First-principles data

UB6O12 in R-3
functional: DFT (r2SCAN)
density ρ: 3.02 g/cc
E_coh: 6.66 eV atom⁻¹

MgZn4Se5 in Imm2
functional: DFT (r2SCAN)
density ρ: 5.02 g/cc
energy above the lowest-energy combination of other phases: 32 meV atom⁻¹
E_coh: 2.97 eV atom⁻¹

NaSr4SnSe4 in I-4
functional: DFT (r2SCAN)
density ρ: 4.34 g/cc
energy above the lowest-energy combination of other phases: 48 meV atom⁻¹
E_coh: 4.07 eV atom⁻¹

CsBa3HfTa2O9(BO3) in P4bm
functional: DFT (r2SCAN)
density ρ: 6.82 g/cc
energy above the lowest-energy combination of other phases: 71 meV atom⁻¹
E_coh: 6.62 eV atom⁻¹

NiCuAl3 in P-3m1
functional: DFT (r2SCAN)
density ρ: 4.82 g/cc
energy above the lowest-energy combination of other phases: -12 meV atom⁻¹
E_coh: 4.32 eV atom⁻¹
N(EF): 0.18 per eV per atom

RbMgAlS3 in C222_1
functional: r2SCAN+rVV10
density ρ: 2.45 g/cc
energy above the lowest-energy combination of other phases: 174 meV atom⁻¹
E_coh: 4.02 eV atom⁻¹

La8Mg4Ga2Ge2O23 in P1
functional: r2SCAN+U
density ρ: 6.49 g/cc
energy above the lowest-energy combination of other phases: 44 meV atom⁻¹

B2SO6 in P2_1/c
functional: DFT (r2SCAN)
density ρ: 2.43 g/cc
energy above the lowest-energy combination of other phases: 32 meV atom⁻¹
E_coh: 5.52 eV atom⁻¹

TaMoN2 in P3m1
functional: DFT (r2SCAN)
density ρ: 12.13 g/cc
energy above the lowest-energy combination of other phases: 48 meV atom⁻¹
E_coh: 6.70 eV atom⁻¹
N(EF): 0.29 per eV per atom

MoBe2 in I4/mmm
functional: DFT (r2SCAN)
density ρ: 5.90 g/cc
energy above the lowest-energy combination of other phases: 375 meV atom⁻¹
E_coh: 4.37 eV atom⁻¹
N(EF): 0.35 per eV per atom
observed: MoBe2 (P63/mmc): density = 6.058 g/cm³ (X-ray density)

W2CoGa in P4/nmm
functional: DFT (r2SCAN)
density ρ: 14.24 g/cc
energy above the lowest-energy combination of other phases: 152 meV atom⁻¹
E_coh: 5.82 eV atom⁻¹
N(EF): 0.38 per eV per atom

CsRbGa2S4 in C2/c
functional: DFT (r2SCAN)
density ρ: 3.65 g/cc
E_coh: 3.62 eV atom⁻¹

monoclinic TiO, no spin
functional: r2SCAN+U
density ρ: 4.91 g/cc
N(EF): 0.193 per eV per atom
observed: TiO (α, monoclinic, C2/m): density = 4.93 g/cm³ (theoretical density)

SrCaHg2O4 in R-3m
functional: DFT (r2SCAN)
density ρ: 6.58 g/cc
E_coh: 3.89 eV atom⁻¹

RuZnGa2 in Fm-3m
functional: DFT (r2SCAN)
density ρ: 9.01 g/cc
E_coh: 3.33 eV atom⁻¹
N(EF): 0.576 per eV per atom

Sc10Ru2Sn5 in Cm
functional: DFT (r2SCAN)
density ρ: 5.48 g/cc
energy above the lowest-energy combination of other phases: 71 meV atom⁻¹
E_coh: 4.72 eV atom⁻¹
N(EF): 0.55 per eV per atom

CoIrIn6 in Cmmm
functional: DFT (r2SCAN)
density ρ: 9.07 g/cc
energy above the lowest-energy combination of other phases: 7 meV atom⁻¹
E_coh: 3.42 eV atom⁻¹
N(EF): 0.25 per eV per atom

NaBaBi in P-62m
functional: DFT (r2SCAN)
density ρ: 5.49 g/cc
energy above the lowest-energy combination of other phases: -77 meV atom⁻¹
E_coh: 2.77 eV atom⁻¹

SrHf20S12 in P2/m
functional: DFT (PBEsol)
density ρ: 10.30 g/cc
energy above the lowest-energy combination of other phases: 64 meV atom⁻¹
N(EF): 0.26 per eV per atom

Ga2Ti4N3 in R-3m
functional: DFT (r2SCAN)
density ρ: 5.72 g/cc
energy above the lowest-energy combination of other phases: 18 meV atom⁻¹
E_coh: 5.76 eV atom⁻¹
N(EF): 0.33 per eV per atom

U3Hf4P8 in R-3m
functional: DFT (r2SCAN)
density ρ: 8.86 g/cc
energy above the lowest-energy combination of other phases: 38 meV atom⁻¹
E_coh: 5.90 eV atom⁻¹
N(EF): 0.50 per eV per atom

TbLu3Br6 in C2/m
functional: r2SCAN+rVV10
density ρ: 6.57 g/cc
energy above the lowest-energy combination of other phases: 20 meV atom⁻¹

PbGd15O24 in R-3
functional: DFT (r2SCAN)
density ρ: 7.74 g/cc
energy above the lowest-energy combination of other phases: 14 meV atom⁻¹
E_coh: 6.83 eV atom⁻¹

Li2ZnGe5 in I-42d
functional: r2SCAN+rVV10
density ρ: 4.78 g/cc
energy above the lowest-energy combination of other phases: 41 meV atom⁻¹
E_coh: 3.30 eV atom⁻¹

MgIr5Ag2 in P2/m
functional: DFT (r2SCAN)
density ρ: 16.70 g/cc
energy above the lowest-energy combination of other phases: 173 meV atom⁻¹
E_coh: 5.34 eV atom⁻¹
N(EF): 0.62 per eV per atom

K2MoO4 in C2/m
functional: DFT (r2SCAN)
density ρ: 3.12 g/cc
energy above the lowest-energy combination of other phases: -135 meV atom⁻¹
E_coh: 4.95 eV atom⁻¹
observed: density = 3.105 g/cm³ (monoclinic, X-ray powder diffraction)

Ag2CdSnSe2S2 in Pc
functional: r2SCAN+rVV10
density ρ: 5.38 g/cc
energy above the lowest-energy combination of other phases: 12 meV atom⁻¹
E_coh: 3.25 eV atom⁻¹

Ag4PbMg13In2Te20 in P1
functional: r2SCAN+rVV10
density ρ: 4.69 g/cc
energy above the lowest-energy combination of other phases: 64 meV atom⁻¹
E_coh: 3.07 eV atom⁻¹

KBaZrSbO6 in P4/nmm
functional: DFT (r2SCAN)
density ρ: 5.87 g/cc
energy above the lowest-energy combination of other phases: -39 meV atom⁻¹
E_coh: 5.55 eV atom⁻¹

Mn9Bi8 in P-6m2
functional: DFT (r2SCAN)
density ρ: 8.92 g/cc
E_coh: 2.79 eV atom⁻¹
N(EF): 0.396 per eV per atom

RbBa2Pt8 in Cm
functional: DFT (r2SCAN)
density ρ: 11.67 g/cc
energy above the lowest-energy combination of other phases: 24 meV atom⁻¹
E_coh: 5.14 eV atom⁻¹
N(EF): 0.37 per eV per atom

BaW24Al4Ge2B24 in P-42m
functional: DFT (r2SCAN)
density ρ: 13.06 g/cc
energy above the lowest-energy combination of other phases: 21 meV atom⁻¹
E_coh: 6.98 eV atom⁻¹
N(EF): 0.27 per eV per atom